First-principles data

Within RPBE on rescaled PBEsol geometries, a freestanding 0.4 nm thick membrane with (111) surface orientation, made of Co (cobalt) in Fm3̄m (2-layer slab at 300 K, current in the [12̄1] direction) (remark: not checked against measurements) is found to have a ballistic Landauer conductance per width of 6.25 G₀/nm, a Sharvin conductance per unit area of 1.18 ×10¹⁵ S/m², a ballistic conductance per unit area normalised by its bulk value of 0.740, a conductivity relative to bulk at the same constant relaxation time of 0.850 and a ratio of majority-spin to total ballistic conductance of 45 %.
Within HSE06 on r2SCAN geometries, an In atom (bonded to 5 O; 3.29 Å from the defect) at interstitial H (charge +1; as a hydroxyl; nearest metals Zn at 2.5 Å, Zn at 2.7 Å, Ga at 2.8 Å, In at 2.8 Å and In at 2.9 Å) in a-InGaZnO (In:Ga:Zn = 2:2:1) (remark: such values missed their lab check, which had only other elements; a learned potential made the glass) is found to have a C_Q(¹¹⁵In) of 156 MHz.
Within r2SCAN+rVV10, the reaction Ti(NMe2)4 → Ti(NMe2)3* + NMe2* (dissociative adsorption) on Ru(0001) with O adatoms occupying one in four hcp hollows in a (2×2) array (A = 1.01 nm² per surface cell) (remark: this method missed its lab check on barriers; a higher saddle may lie on the way; crowded by its periodic images; other bonds change too; the saddle covers only a later part of the step) is found to have an E_act, measured from the start of the reaction coordinate of 0.09 eV, a TS energy vs. separated reactants of -2.46 eV, an E_a,rev of 0.16 eV and an energetic span δE, max(E_j − E_i) with state j after state i of 0.09 eV.
A surface Mo atom (bonded to 10 Mo, and to Ga and Cl of the adsorbate; 0.1 Å above the adsorbate-free surface's top heavy atom) beside reacted GaCl3 (split into Ga (on Mo) and 3 × Cl (on Mo)) on bare Mo(110) (coverage 0.89 per nm²) was studied in r2SCAN ΔSCF on r2SCAN+rVV10 geometries (remark: its lab check passed, but had no case like this; other products may be lower), where its Fermi-referenced Mo 3d5/2 XPS binding energy calibrated to a single measured peak equals 227.72 eV, its Mo 3d5/2 binding energy shift relative to the substrate peak equals -0.17 eV, its initial-state contribution to the Mo 3d5/2 core-level shift relative to the substrate peak equals -0.07 eV and its screening component of the substrate-referenced molybdenum 3d5/2 binding-energy shift equals -0.10 eV.
interstitial H near the interface of amorphous Al2O3 on amorphous In3GaZn2O8 (2.1 Å into the amorphous In3GaZn2O8 from interface 1, bonded to 1 O at charge +1, bonded to 1 In + 1 Zn at charge -1, Fermi level at the VBM of amorphous In3GaZn2O8, against H2 molecules) was studied in r²SCAN (remark: one site in one model; not checked against measurements), where its defect formation energy in charge state -1 equals 2.51 eV.
CH4 adsorbed on Pt(111) was studied in detailed balance with unit sticking on optB88-vdW//rev-vdW-DF2 (remark: the same calculation in rev-vdW-DF2 missed its lab check on binding energies), where its log10 of the desorption rate constant in s⁻¹ at 200 °C equals 11.0, its log10 of the desorption rate constant in s⁻¹ at 300 °C equals 11.1 and its log10 of the desorption rate constant in s⁻¹ at 400 °C equals 11.2.
An In-for-Si substitution in Si₂CN₄ (silicon carbodiimide nitride) in Aea2 was studied in DD-RSH-CAM, where its nearest-neighbor In-N distance (charge state -3) equals 2.29 Å and its In displacement from the ideal lattice site, charge state -3 equals 0.93 Å.
interstitial O at the Σ3 (111)[11̄0] symmetric tilt grain boundary in RuAl with the CsCl structure (solute concentration at the boundary of 1 atom/0.62 nm²) was studied in RPBE (remark: not checked against measurements; the fracture surfaces are metastable), where its Rice-Wang change in cleavage work per impurity atom (negative when embrittling), impurity left in place on cleavage equals -1.43 eV.
Hf-doped Sr₃Ti₂O₇ (Ruddlesden-Popper phase, 1 Ti replaced per 2 formula units) (C2 space group, no applied stress) was studied in r2SCAN+rVV10 (remark: not checked against measurements), where its effective number of nearest neighbors around Hf equals 6, its largest Hf displacement magnitude u_max from ideal positions equals 0.03 Å, its average Ti bond length equals 1.957 Å, its min. Ti bond length equals 1.930 Å, its effective number of nearest neighbors around Ti equals 6 and its largest Ti displacement magnitude u_max from ideal positions equals 0.07 Å.
Within HSE, an O interstitial neighboring a Sn-for-Ga substitution in InGaZnO₄ (IGZO) in P2/m (Ga and Zn ordered in rows, charge 0, spin 1/2, about C1 symmetry, nucleus: Zn with 5 O at 1.94 to 2.14 Å, 2.14 Å from the atom with the most spin, mean of 2 alike) (remark: this charge is never the stable one; the isotropic part lacks core polarization) is found to have a smallest-magnitude principal value of the ⁶⁷Zn hyperfine tensor of -22.9 MHz, a middle ⁶⁷Zn A-tensor principal value (ordered by magnitude) of -24.7 MHz and a ⁶⁷Zn A-tensor principal value (largest by magnitude) of -26.0 MHz.
the gas-phase dissociative ionization e⁻ + CH2Ph → Ph⁺ + CH2 + 2 e⁻ (parent molecule: benzyl radical) was studied in r2SCAN-D4//ωB97X-D3(BJ) (remark: not checked against measurements), where its reaction threshold energy from thermochemistry at 0 K equals 13.30 eV.
Within r2SCAN+rVV10//rev-vdW-DF2, AlH(N(CH3)2)2 adsorbed on Al-terminated θ-CuAl2(001) (remark: the same calculation in rev-vdW-DF2 missed its lab check on binding energies) is found to have a harmonic free energy of adsorption at 10 Pa and 200 °C of -1.37 eV, a harmonic free energy of adsorption at 10 Pa and 300 °C of -1.05 eV and a harmonic free energy of adsorption at 10 Pa and 400 °C of -0.74 eV.